Computed values

| Compound | Case | Functional | Remark | Reaction energy of the ligand's uptake [eV] |
|---|---|---|---|---|
| amorphous HfF4 model | reaction HfI* + F* + HI(g) → HfI2* + HF(g) at a top Hf atom (originally bonded to 6 F), 1.39 nm² surface cell | RPBE//r2SCAN+rVV10 | not checked against measurements; one site of one small amorphous model | 0.77 |
| fluorinated bixbyite In2O3(111), with 3.4 F per nm² | reaction In(acac)2* + F* + Hacac(g) → In(acac)3* + HF(g) at a top In atom (originally bonded to 3 O and 3 F), 1.78 nm² cell | ωB97M-V//r2SCAN+rVV10 | not checked against measurements; a state may be metastable | 0.43 |
| fluorinated β-Ga2O3(010), with 11.6 F per nm² | reaction Ga* + F* + HI(g) → GaI* + HF(g) at a top Ga atom (originally bonded to 3 F and 2 O), 1.37 nm² cell | RPBE//r2SCAN+rVV10 | not checked against measurements; the surface is metastable, as it has a lower form | -0.49 |
| fluorinated m-HfO2(-111), F areal density 18.3 × 10¹⁴ cm⁻² | reaction Hf* + F* + NH3(g) → Hf(NH2)* + HF(g) at a top Hf atom (originally bonded to already come out onto the surface, 6.3 Å from its site, and has 6 F), restructured surface, 1.31 nm² supercell | rev-vdW-DF2//r2SCAN+rVV10 | not checked against measurements; the surface has many rebuilt forms, and lower ones may exist; the surface is metastable, as it has a lower form | 0.85 |
| (010) surface of YF3 | reaction Y* + pyridine(g) → Y(py)* (py = pyridine) at a top Y atom (originally bonded to 8 F), 1.66 nm² surface cell | RPBE//r2SCAN+rVV10 | not checked against measurements | -0.18 |
| fluorinated α-Al2O3(0001), with 15.3 F per nm² | reaction Al* + F* + Hacnac(g) → Al(acnac)* + HF(g) (acnac = 4-iminopent-2-en-2-olate) at a top Al atom (originally bonded to 3 O and 3 F), 1.37 nm² cell | r2SCAN+rVV10 | not checked against measurements | 1.62 |
| CaF2(111) | reaction Ca(CH3)* + F* + CH4(g) → Ca(CH3)2* + HF(g) at a top Ca atom (originally bonded to 7 F), 1.52 nm² cell | rev-vdW-DF2//r2SCAN+rVV10 | not checked against measurements | 3.16 |
| β-ZrF4(100) | reaction Zr* + NH3(g) → Zr(NH3)* at a top Zr atom (originally bonded to 6 F), 1.54 nm² cell | HSE06-D3(BJ)//r2SCAN+rVV10 | not checked against measurements | -1.52 |
| (10-14) surface of CoCl2 | reaction Co(THF)* + THF(g) → Co(THF)2* at a top Co atom (originally bonded to 5 Cl), 1.49 nm² surface cell | rev-vdW-DF2//r2SCAN+rVV10 | not checked against measurements | -0.28 |
| adatom on Ir(111) | reaction IrCl2(CO)2* + CO(g) → IrCl2(CO)3* at the added Ir atom (originally bonded to 3 Ir), 1.59 nm² surface cell | r2SCAN+rVV10 | not checked against measurements; a state may be metastable | -1.44 |
| (01-12) face of α-AlF3 after addition of one AlF3 formula unit | reaction Al* + NH3(g) → Al(NH3)* at the added Al atom (originally bonded to 5 F), 1.92 nm² surface cell | RPBE//r2SCAN+rVV10 | not checked against measurements; a state may be metastable | -0.77 |
| GaF3(01-12) with one added GaF3 unit | reaction Ga(acac)2* + F* + Sn(acac)2(g) → Ga(acac)3* + SnF(acac)(g) at the added Ga atom (originally bonded to 6 F), 2.01 nm² cell | rev-vdW-DF2//r2SCAN+rVV10 | not checked against measurements; a state may be metastable; crowded by its periodic images | 0.39 |
| β-PbF2 (111) surface | reaction Pb* + F* + Hhfac(g) → Pb(hfac)* + HF(g) at a top Pb atom (originally bonded to 7 F), 1.35 nm² surface cell | ωB97M-V//r2SCAN+rVV10 | not checked against measurements | -0.66 |
| InF3(01-12) | reaction In(CO)* + CO(g) → In(CO)2* at a top In atom (originally bonded to 6 F), 1.17 nm² cell | r2SCAN+rVV10 | not checked against measurements; a state may be metastable | 0.83 |
| ZrO2(-111) (monoclinic phase, bare surface) | reaction Zr(acac)* + Hacac(g) → Zr(acac)2* + H* (on O) at a top Zr atom (originally bonded to 6 O), 1.33 nm² surface cell | HSE06-D3(BJ)//r2SCAN+rVV10 | not checked against measurements; a state may be metastable; crowded by its periodic images | -2.27 |
| adatom on Mo(110) | reaction Mo(acac)* + Hacac(g) → Mo(acac)2* + 0.5 H2(g) at the added Mo atom (originally bonded to 4 Mo), 1.75 nm² surface cell | rev-vdW-DF2//r2SCAN+rVV10 | not checked against measurements; a state may be metastable | -3.91 |
| (10-14) surface of FeCl2 | reaction Fe(PMe3)* + PMe3(g) → Fe(PMe3)2* at a top Fe atom (originally bonded to 5 Cl), 1.50 nm² surface cell | r2SCAN+rVV10 | not checked against measurements | -0.75 |
| fluorinated m-ZrO2(-111), F areal density 18.0 × 10¹⁴ cm⁻² | reaction Zr* + F* + SiCl4(g) → ZrCl* + SiFCl3(g) at a top Zr atom (originally bonded to already come out onto the surface, 6.4 Å from its site, and has 6 F), restructured surface, 1.33 nm² supercell | rev-vdW-DF2//r2SCAN+rVV10 | not checked against measurements; the surface has many rebuilt forms, and lower ones may exist; the surface is metastable, as it has a lower form | -0.22 |
| clean w-ZnO(10-10) | reaction ZnCl2* + CH3CN(g) → ZnCl2(CH3CN)* at a top Zn atom (originally bonded to 3 O), 1.34 nm² surface cell | rev-vdW-DF2//r2SCAN+rVV10 | not checked against measurements; a state may be metastable | -0.77 |
| (0001) surface of LaF3 | reaction La* + F* + Sn(acac)2(g) → La(acac)* + SnF(acac)(g) at a top La atom (originally bonded to 9 F), 1.33 nm² surface cell | HSE06-D3(BJ)//r2SCAN+rVV10 | not checked against measurements | -0.38 |
| β-Si3N4(0001) facet functionalized with F at 6.0/nm² and NH at 6.0/nm² | reaction Si* + F* + HI(g) → SiI* + HF(g) at a top Si atom (originally bonded to 3 N and 1 F), 1.50 nm² surface cell | rev-vdW-DF2//r2SCAN+rVV10 | not checked against measurements | 0.80 |
| adatom on Ru(0001) | reaction Ru(HCOO)2* + HCOOH(g) → Ru(HCOO)3* + 0.5 H2(g) at the added Ru atom (originally bonded to 3 Ru), 1.57 nm² surface cell | rev-vdW-DF2//r2SCAN+rVV10 | not checked against measurements; a state may be metastable; its electronic state is in doubt | -0.62 |
| (110) surface of ZnF2 | reaction Zn* + F* + Si(CH3)3(OCH3)(g) → Zn(OCH3)* + SiF(CH3)3(g) at a top Zn atom (originally bonded to 5 F), 1.65 nm² surface cell | HSE06-D3(BJ)//r2SCAN+rVV10 | not checked against measurements | -0.46 |
| adatom on Rh(111) | reaction RhCl2* + PMe3(g) → RhCl2(PMe3)* at the added Rh atom (originally bonded to 3 Rh), 1.55 nm² surface cell | rev-vdW-DF2//r2SCAN+rVV10 | not checked against measurements; a state may be metastable; its electronic state is in doubt; r2SCAN+rVV10's magnetism here may be an artefact | -2.09 |